With r2SCAN+U shifted to the HSE06 gap, we obtain for LiFeV(P2O7)2 in P1 a refractive index at long wavelengths of 1.74, an electronic permittivity of 3.04, a refractive index at 589 nm of 1.79, a birefringence at long wavelengths of 0.097, a birefringence at 589 nm of 0.115 and a Abbe number of 20.
Calculations on Cs₂KRhF₆ (cesium potassium rhodium fluoride) in Fm-3m with r2SCAN meta-GGA yield a gap slope with pressure of 35.7 meV/GPa, a calculated gap slope with log volume of -1.45 eV, a calculated least direct gap slope with log volume of -1.45 eV and a hydrostatic bulk modulus of 40.8 GPa.
Calculations on La2PuO6 in Immm with r2SCAN meta-GGA yield an electron density of states mass of 1.3 m_e, an effective density of conduction states at 300 K of 3.7e+19 per cm³, a distance to the next conduction band of its spin of 0.53 eV, a distance to the conduction bottom of the other spin of 1.31 eV, a hole mass of 5.3 m_e and a hole density of states mass of 6.9 m_e.
Calculations on NaMnBr₃ (sodium manganese bromide) in Ama2 with r2SCAN+U+rVV10 shifted to the HSE06 gap yield an onset of direct absorption at 1 per μm of 5.00 eV, a calculated onset above band gap of 0.11 eV, an onset of direct absorption at 10 per μm of 5.37 eV, a direct absorption at 589 nm of 0.00 per μm and an efficiency of an ideal solar cell 0.5 μm thick by direct absorption of 0.0 %.
Calculations on Y2RhGa3 in Cm with r2SCAN meta-GGA yield an interband ε2 (0.5 eV) of 48, an interband ε2 (0.75 eV) of 39, an interband ε2 (1 eV) of 38, an interband ε2 (1.25 eV) of 28, an interband ε2 (1.5 eV) of 22 and an interband ε2 (2 eV) of 18.
Calculations on AgVP2O7 in P21/c with r2SCAN+U shifted to the HSE06 gap yield an onset of direct absorption at 1 per μm of 3.29 eV, a calculated onset above band gap of 0.07 eV, an onset of direct absorption at 10 per μm of 5.61 eV, a direct absorption at 589 nm of 0.00 per μm and an efficiency of an ideal solar cell 0.5 μm thick by direct absorption of 1.9 %.
With r2SCAN meta-GGA, we obtain for the Hf-Ga compound HfGa₂ in Imma a field gradient Vzz (Hf) of -10.8 ×10²¹ V/m², a field gradient's asymmetry (Hf) of 0.05, a quadrupole coupling size (Hf) of 881 MHz, a highest NQR line (Hf) of 189 MHz, a field gradient Vzz (Ga) of 5.96 ×10²¹ V/m² and a field gradient's asymmetry (Ga) of 0.00.
With r2SCAN+rVV10, we obtain for BaLa₃Se₄ (barium lanthanum selenide) in Cmmm a resistivity times mean free path along worst axis of 20.4 ×10⁻¹⁶ Ω m².
With HSE06 hybrid DFT, we obtain for Ba₂SrSnSe₄ (barium strontium tin selenide) in P2/m a calculated least direct gap of 2.45 eV, a calculated band gap with spin-orbit coupling of 2.33 eV and a calculated least direct gap with spin-orbit coupling of 2.40 eV.
With r2SCAN meta-GGA, we obtain for the Sc-Rh-In compound Sc₆RhIn₃ in P2₁/m a mean Bader basin volume (Sc) of 13.6 Å³, a mean Bader basin volume (Rh) of 32.8 Å³ and a mean Bader basin volume (In) of 33.8 Å³.
With r2SCAN+rVV10, we obtain for Ta₄S₉Br₈ in I4mm an electron density of states mass of 7.8 m_e, an effective density of conduction states at 300 K of 5.5e+20 per cm³, a distance to the next conduction band of 0.00 eV, a hole mass of 4.7 m_e, a hole density of states mass of 6.1 m_e and an effective density of valence states at 300 K of 3.8e+20 per cm³.
With r2SCAN meta-GGA, we obtain for the La-Mg-Zn compound LaMgZn in P-6m2 a width of hyperbolic range of 0.00 eV and a mean interband ε2 from 800 to 2500 nm of 47.
Calculations on Ti3Fe2Be in P4/mmm with r2SCAN meta-GGA yield a field gradient Vzz (Fe) of -0.26 ×10²¹ V/m², a field gradient's asymmetry (Fe) of 0.00, a field gradient Vzz (Be) of 0.11 ×10²¹ V/m², a field gradient's asymmetry (Be) of 0.00, a quadrupole coupling size (Be) of 0.141 MHz and a highest NQR line (Be) of 0.071 MHz.
Calculations on SeF in P1 with r2SCAN+rVV10 yield a nearest neighbours (Se–F) of 1.82 Å and a nearest neighbours (Se–Se) of 2.27 Å.
Calculations on AgAsO₂ in C2 with r2SCAN shifted to the HSE06 gap yield an onset of direct absorption at 1 per μm of 3.86 eV, a calculated onset above band gap of 0.22 eV, an onset of direct absorption at 10 per μm of 4.66 eV, a direct absorption at 589 nm of 0.00 per μm and an efficiency of an ideal solar cell 0.5 μm thick by direct absorption of 0.1 %.
Calculations on the Ta-Nb-Ir compound Ta₆NbIr in Cmmm with r2SCAN meta-GGA yield a mean Bader charge (Ta) of 0.30 e, a mean Bader charge (Nb) of 0.24 e and a mean Bader charge (Ir) of -2.04 e.